DFT results

monoclinic indium gallium zinc oxide (InGaZnO4) (space group P2/m), (Hf_In + O_i) complex, Ga and Zn ordered in rows, charge +1, on the In site with 6 O at 2.17 to 2.23 Å and the O site with 1 Ga at 1.94 Å and 3 In at 2.21 to 2.23 Å, atom: Ga with 4 O at 1.84 to 1.87 Å, 5.3 Å from the defect
functional: r²SCAN
Ga Bader charge q (ground state): 1.89 e
Bader charge difference Δq of Ga (defective minus pristine crystal): -0.04 e

monoclinic Ga2O3, H_i, charge +1, atom: Ga with 4 O at 1.80 to 1.94 Å, 2.4 Å from the defect
functional: r²SCAN
Ga Bader charge q (ground state): 1.91 e
Bader charge difference Δq of Ga (defective minus pristine crystal): 0.00 e

wurtzite GaN (space group P63mc), Al on Ga's site next to interstitial N, charge -1
functional: r²SCAN
net Bader charge of one gallium atom located 3.7 Å from the centre of the defect: 1.61 e

cubic Ni-Al compound NiAl (space group Pm-3m), Ga_Ni at the (112) APB, 1/2[11-1] translation across the fault plane
functional: r²SCAN
QTAIM charge of Ga in the site adjacent to the fault plane: -0.74 e
distance between gallium and its closest atom, for Ga on the site nearest the fault plane: 2.402 Å
Bader charge of Ga far from the fault: -1.27 e
Ga nearest-neighbour distance far from the fault plane: 2.567 Å
defect relaxation volume away from the fault, in the bulk-like region: 6.3 Å³

clean GaAs(110), surface Ga atom (bonded to 3 As, and to S of the adsorbate; 0.4 Å below the adsorbate-free surface's top heavy atom) beside intact adsorbed EtSH, 0.74 nm⁻² coverage
functional: r2SCAN on r2SCAN+rVV10 geometries
ground-state q_Bader(Ga): 0.74 e
Ga Bader charge (core-hole state, incl. hole charge): 0.68 e

zinc blende GaP, P_i, in the q = -1 charge state
functional: r²SCAN
mean QTAIM charge q(Ga) of 2 atoms 4.4 Å from the centre of the defect: 0.81 e
mean QTAIM charge q(Ga) of 2 atoms 4.5 Å from the centre of the defect: 0.80 e
mean QTAIM charge q(Ga) of 2 atoms 5.9 Å from the centre of the defect: 0.78 e

CuAu-type In0.5Ga0.5As, Y_Ga, In and Ga in alternate (001) planes (the real alloy is mostly random), charge 0, atom: Ga with 4 As at 2.43 to 2.49 Å, 4.3 Å from the defect
functional: r²SCAN
Ga Bader charge q (ground state): 0.68 e
Bader charge difference Δq of Ga (defective minus pristine crystal): 0.00 e